## Rh₇Y₃P₄ (space group C2/m)
DFT (r2SCAN) results
real part of the dielectric function at 633 nm: 4.1
imaginary part of the relative permittivity at 633 nm: 21

## Fe₂V₃ (space group P4/mmm)
DFT (r2SCAN) results
real part of the dielectric function at 633 nm: 2.0
imaginary part of the relative permittivity at 633 nm: 22

## AlZnNi₆ (space group P6̄m2)
DFT (r2SCAN) results
real part of the dielectric function at 633 nm: -13
imaginary part of the relative permittivity at 633 nm: 22

## CuRhCoNb (space group F4̄3m)
DFT (r2SCAN) results
real part of the dielectric function at 633 nm: 7.2
imaginary part of the relative permittivity at 633 nm: 30

## SnPd₂Y (space group P2₁/m)
DFT (r2SCAN) results
real part of the dielectric function at 633 nm: -5.4
imaginary part of the relative permittivity at 633 nm: 11

## Zn₂Ag₂Sc (space group Cm)
DFT (r2SCAN) results
real part of the dielectric function at 633 nm: -5.2
imaginary part of the relative permittivity at 633 nm: 20

## Sr₂Ge₂Bi (space group Cmmm)
r2SCAN+rVV10 results
real part of the dielectric function at 633 nm: 5.5
imaginary part of the relative permittivity at 633 nm: 12

## CuHoP₂ (space group P4/nmm)
DFT (r2SCAN) results
real part of the dielectric function at 633 nm: 3.0
imaginary part of the relative permittivity at 633 nm: 11

## Ni₂CaSb₂ (space group C2/m)
DFT (r2SCAN) results
real part of the dielectric function at 633 nm: -2.9
imaginary part of the relative permittivity at 633 nm: 13

## InAgCa₄N₂ (space group Amm2)
DFT (r2SCAN) results
real part of the dielectric function at 633 nm: 3.7
imaginary part of the relative permittivity at 633 nm: 8.9

## Ni₅Mg₂B₂As (space group P4/mbm)
DFT (r2SCAN) results
real part of the dielectric function at 633 nm: -1.5
imaginary part of the relative permittivity at 633 nm: 19

## CdPdSm (space group P6̄2m)
DFT (r2SCAN) results
real part of the dielectric function at 633 nm: -2.4
imaginary part of the relative permittivity at 633 nm: 13

## Ga₂Pt₂ScCa (space group P3̄m1)
DFT (r2SCAN) results
real part of the dielectric function at 633 nm: -2.2
imaginary part of the relative permittivity at 633 nm: 10

## CoYLa₂Ca (space group P4/mmm)
DFT (r2SCAN) results
real part of the dielectric function at 633 nm: -2.6
imaginary part of the relative permittivity at 633 nm: 15

## AlGaCu₂Y (space group Imm2)
DFT (r2SCAN) results
real part of the dielectric function at 633 nm: -6.8
imaginary part of the relative permittivity at 633 nm: 8.5

## ZrHfMg₂ (space group P4mm)
DFT (r2SCAN) results
real part of the dielectric function at 633 nm: -5.7
imaginary part of the relative permittivity at 633 nm: 30